First-principles data

At the HSE06 level, a neutral Pt vacancy (site 1 of 3) in La4Pt3Cu in Pmm2 (32-atom cell, from the pure elements) (remark: doubtful: it includes the strain energy of another functional's geometry) shows a defect formation enthalpy ΔH_f of 2.4 eV. According to HSE06, a neutral Mg interstitial (Mg_i) in Ba2MgAu4Ge3 in P-4m2, no. 115 (vs. pure elements, 30 atoms/cell) (remark: doubtful: it includes the strain energy of another functional's geometry) has a defect formation enthalpy ΔH_f of 1.0 eV. According to vdW-DF-cx, a neutral Cu interstitial (Cu_i) in La3CuAl3Si2 in P31m, no. 157 (vs. pure elements, 27 atoms/cell) (remark: doubtful: it includes the strain energy of another functional's geometry) has a defect formation enthalpy ΔH_f of 1.7 eV. At the PBEsol level, neutral antisite Sb on the Te sublattice (Sb_Te) in USbTe in P4/nmm, no. 129 (vs. pure elements, 24 atoms/cell) shows a defect formation enthalpy ΔH_f of 0.8 eV. According to PET-OMAD-S (machine-learned potential), a neutral interstitial H atom (H_i) in Al2AsSb in R-3m, no. 166 (vs. pure elements, 28 atoms/cell) has a defect formation enthalpy ΔH_f of 0.6 eV. According to HSE06, a neutral Ir vacancy (V_Ir) in ZrTaIr2 in P4/mmm, no. 123 (vs. pure elements, 32 atoms/cell) (remark: doubtful: it includes the strain energy of another functional's geometry) has a defect formation enthalpy ΔH_f of 2.8 eV. At the r2SCAN level, neutral antisite La on the Pt sublattice (La_Pt) (site 1 of 3) in La2Pt4SnSi3 in P-4m2, no. 115 (vs. pure elements, 30 atoms/cell) (remark: doubtful: it includes the strain energy of another functional's geometry) shows a defect formation enthalpy ΔH_f of 2.9 eV. At the optPBE-vdW level, a neutral Si vacancy (V_Si) in MnP-type nickel monosilicide (supercell of 32 atoms, under silicon-rich conditions) (remark: doubtful: it includes the strain energy of another functional's geometry) shows a defect formation enthalpy ΔH_f of 1.3 eV. At the optB86b-vdW level, a neutral Se vacancy (V_Se) (site 2 of 6) in ScSb3Se6 in P1, no. 1 (vs. pure elements, 30 atoms/cell) (remark: doubtful: it includes the strain energy of another functional's geometry) shows a defect formation enthalpy ΔH_f of 1.9 eV. At the r2SCAN level, a neutral O vacancy (Vac_O) (site 7 of 8) in zeta-vanadium(V) oxide in C2/m, no. 12 (supercell of 42 atoms, under oxygen-rich conditions) shows a defect formation enthalpy ΔH_f of 1.8 eV. At the PBEsol level, a neutral O vacancy (V_O) (site 2 of 3) in Ba3Mn2CoO9 in R3m, no. 160 (vs. pure elements, 30 atoms/cell) shows a defect formation enthalpy ΔH_f of 2.6 eV. According to HSE06, neutral antisite B on the As sublattice (B_As) (site 1 of 2) in B3N2As in P3m1, no. 156 (vs. pure elements, 48 atoms/cell) (remark: doubtful: it includes the strain energy of another functional's geometry) has a defect formation enthalpy ΔH_f of -2.7 eV. According to HSE06, a neutral Y vacancy (V_Y) in Y3AlO6 in R-3, no. 148 (vs. pure elements, 40 atoms/cell) (remark: doubtful: it includes the strain energy of another functional's geometry) has a defect formation enthalpy ΔH_f of 14.2 eV. According to HSE06, a neutral Zn vacancy (V_Zn) (site 6 of 6) in MgZn6Te7 in R3m, no. 160 (vs. pure elements, 42 atoms/cell) (remark: doubtful: it includes the strain energy of another functional's geometry) has a defect formation enthalpy ΔH_f of 3.4 eV. At the LDA level, a neutral C vacancy (V_C) (site 4 of 8) in TiSi7C8 in Cm, no. 8 (vs. pure elements, 32 atoms/cell) (remark: doubtful: it includes the strain energy of another functional's geometry) shows a defect formation enthalpy ΔH_f of 3.6 eV. At the PBEsol level, a neutral In-on-Ga antisite (site 3 of 3) in InGa5P6 in P-4m2 (24-atom cell, from the pure elements) shows a defect formation enthalpy ΔH_f of 0.6 eV. At the PBEsol level, a neutral Ta vacancy (Vac_Ta) (site 2 of 2) in Ta3VN4 in P-6m2, no. 187 (vs. pure elements, 32 atoms/cell) shows a defect formation enthalpy ΔH_f of 4.0 eV. At the optB88-vdW level, a neutral B interstitial in InB3N4 in P3m1 (32-atom cell, from the pure elements) (remark: doubtful: it includes the strain energy of another functional's geometry) shows a defect formation enthalpy ΔH_f of 0.5 eV. At the rMS-RPBEl level, a neutral Y vacancy (V_Y) (next to 7 Ag and 1 Ga) in Y4Ag3Ga in R-3m, no. 166 (vs. pure elements, 32 atoms/cell) (remark: doubtful: it includes the strain energy of another functional's geometry) shows a defect formation enthalpy ΔH_f of 2.1 eV. At the r2SCAN level, a neutral As vacancy (next to 5 Sc and 1 Ti) in Sc4TiAs5 in I4/m (40-atom cell, from the pure elements) shows a defect formation enthalpy ΔH_f of 3.4 eV. According to WC, neutral antisite Cu on the P sublattice (Cu_P) in Cu7P in Fm-3m, no. 225 (supercell of 32 atoms, under phosphorus-rich conditions) (remark: doubtful: it includes the strain energy of another functional's geometry) has a defect formation enthalpy ΔH_f of -0.1 eV. According to BEEF-vdW, neutral antisite Al on the Ir sublattice (Al_Ir) in IrRh4Al5 in P4/mmm, no. 123 (vs. pure elements, 40 atoms/cell) (remark: doubtful: it includes the strain energy of another functional's geometry) has a defect formation enthalpy ΔH_f of 2.5 eV. At the r2SCAN level, neutral antisite Pt on the Mg sublattice (Pt_Mg) in MgHfPtPd in F-43m, no. 216 (vs. pure elements, 32 atoms/cell) shows a defect formation enthalpy ΔH_f of 0.2 eV. At the vdW-DF level, a neutral P vacancy (site 1 of 2) in Al4NP2As in Pmm2 (32-atom cell, from the pure elements) (remark: doubtful: it includes the strain energy of another functional's geometry) shows a defect formation enthalpy ΔH_f of 3.4 eV. According to PBEsol, neutral antisite Cd on the Zn sublattice (Cd_Zn) in Cd3ZnTe4 in Pm, no. 6 (vs. pure elements, 32 atoms/cell) has a defect formation enthalpy ΔH_f of 0.0 eV. According to r2SCAN+SOC, a neutral Sb vacancy (V_Sb) (site 2 of 4) in InGa5Sb6 in R3, no. 146 (vs. pure elements, 24 atoms/cell) (remark: doubtful: it includes the strain energy of another functional's geometry) has a defect formation enthalpy ΔH_f of 3.2 eV. At the HSE06 level, a neutral O vacancy (V_O) in Lu5Si3O in Fmmm, no. 69 (vs. pure elements, 36 atoms/cell) (remark: doubtful: it includes the strain energy of another functional's geometry) shows a defect formation enthalpy ΔH_f of 6.0 eV. According to HSE06, a neutral Si-on-Mo antisite in Ta3MoSi2 in Fmm2 (36-atom cell, from the pure elements) (remark: doubtful: it includes the strain energy of another functional's geometry) has a defect formation enthalpy ΔH_f of 1.7 eV. According to rev-vdW-DF2, a neutral W vacancy (Vac_W) (site 4 of 4) in VW4CN4 in P3m1, no. 156 (vs. pure elements, 40 atoms/cell) (remark: doubtful: it includes the strain energy of another functional's geometry) has a defect formation enthalpy ΔH_f of -0.9 eV. At the HSE06 level, neutral antisite Ga on the As sublattice (Ga_As) (site 5 of 6) in Ga3Al2BAs6 in P3m1, no. 156 (vs. pure elements, 48 atoms/cell) (remark: doubtful: it includes the strain energy of another functional's geometry) shows a defect formation enthalpy ΔH_f of 2.4 eV. At the HSE06 level, a neutral Zr vacancy (V_Zr) in Zr2SnSiTe2 in P-4m2, no. 115 (vs. pure elements, 24 atoms/cell) (remark: doubtful: it includes the strain energy of another functional's geometry) shows a defect formation enthalpy ΔH_f of 3.5 eV. At the AM05 level, a neutral Bi vacancy (V_Bi) (site 1 of 2) in CsRbCa2Bi2 in P4mm, no. 99 (vs. pure elements, 24 atoms/cell) (remark: doubtful: it includes the strain energy of another functional's geometry) shows a defect formation enthalpy ΔH_f of 3.2 eV.